First-principles data

CoPd₃ (space group R3̄m, No. 166) / LDA (remark: doubtful) / MAE per atom (> 0 for easy axis) 0.189 meV per atom / MAE per unit volume (positive for easy-axis anisotropy) 2.272 MJ/m³; vs lab value: Co0.25Pd0.75 (alloy, Fm-3m): magnetic anisotropy constant 0.07 MJ/m³ (perpendicular film anisotropy Ku = MsHk/2, 50 nm sputtered film on MgO seed, nominal composition, approximate)
WMn₂InB₄ (space group Pmmm, No. 47) / LDA (remark: doubtful) / MAE per atom (> 0 for easy axis) -0.003 meV per atom / MAE per unit volume (positive for easy-axis anisotropy) -0.058 MJ/m³ / μ_orb of the most magnetic element 0.006 μ_B
FePtNiCu (space group I-4m2) / PBEsol (remark: doubtful) / MAE per atom (> 0 for easy axis) 0.070 meV per atom
Mn2AlAu (space group P4/mmm) / LDA (remark: doubtful) / MAE per atom (> 0 for easy axis) 0.316 meV per atom / MAE per unit volume (positive for easy-axis anisotropy) 3.788 MJ/m³
CoPt₂Cu₃ (space group Pmmm, No. 47), +0.5% equibiaxial strain in (001) / PBEsol (remark: doubtful) / MAE per atom (> 0 for easy axis) 0.001 meV per atom / MAE per unit volume (positive for easy-axis anisotropy) 0.018 MJ/m³
HfFe6Ir (space group P4/mmm), on the lattice of VFe6Ir / WC (remark: doubtful) / MAE per atom (> 0 for easy axis) 0.050 meV per atom / MAE per unit volume (positive for easy-axis anisotropy) 0.694 MJ/m³
Sc₂IrCo (space group P4/mmm, No. 123) / N12 (remark: doubtful) / MAE per atom (> 0 for easy axis) -0.040 meV per atom / MAE per unit volume (positive for easy-axis anisotropy) -0.418 MJ/m³
Co₄Fe₃Ni (space group P4̄m2, No. 115) / PBEsol (remark: doubtful) / MAE per atom (> 0 for easy axis) -0.032 meV per atom / MAE per unit volume (positive for easy-axis anisotropy) -0.473 MJ/m³
LaCrC2 (space group Amm2) / PBEsol / MAE per atom (> 0 for easy axis) -0.029 meV per atom / MAE per unit volume (positive for easy-axis anisotropy) -0.333 MJ/m³ / μ_orb of the most magnetic element -0.009 μ_B / VRH Poisson's ratio 0.283 / isotropic aggregate VP 6.146 km/s / polycrystalline transverse sound velocity 3.379 km/s
RuFeZn4 (space group Pmmm) / PBEsol (remark: doubtful) / MAE per atom (> 0 for easy axis) -0.124 meV per atom / MAE per unit volume (positive for easy-axis anisotropy) -1.525 MJ/m³
PtCo₄Pd (space group P3m1, No. 156) / PBEsol (remark: doubtful) / MAE per atom (> 0 for easy axis) 0.073 meV per atom / MAE per unit volume (positive for easy-axis anisotropy) 0.960 MJ/m³
FeIr₄In₃ (space group P4/mmm, No. 123), +1.2% equibiaxial strain in (001) / LDA (remark: doubtful) / MAE per atom (> 0 for easy axis) 0.487 meV per atom / MAE per unit volume (positive for easy-axis anisotropy) 5.049 MJ/m³
Fe₂Pt₇ (space group P3̄1m, No. 162) / PBEsol (remark: doubtful) / MAE per atom (> 0 for easy axis) -0.494 meV per atom / MAE per unit volume (positive for easy-axis anisotropy) -5.492 MJ/m³
W₂FeB₂ (space group P4/mbm, No. 127), uniaxially strained by +0.5% along [001] / PBEsol (remark: doubtful) / MAE per atom (> 0 for easy axis) 0.102 meV per atom / MAE per unit volume (positive for easy-axis anisotropy) 1.583 MJ/m³
Co2PtPd (space group P4/mmm), +1% uniaxial strain along [001] / PBEsol (remark: doubtful) / MAE per atom (> 0 for easy axis) 0.372 meV per atom / MAE per unit volume (positive for easy-axis anisotropy) 4.643 MJ/m³
Ir₃Co (space group I4/mmm, No. 139), uniaxially strained by +2% along [001] / PBEsol (remark: doubtful) / MAE per atom (> 0 for easy axis) -0.519 meV per atom / MAE per unit volume (positive for easy-axis anisotropy) -6.257 MJ/m³